Calculated properties

Compound & Case & Functional & Calculated E$_{g}$ (direct) [eV] \\
\hline
4H-Ge & under 3 GPa pressure & PBE0 & 1.320 \\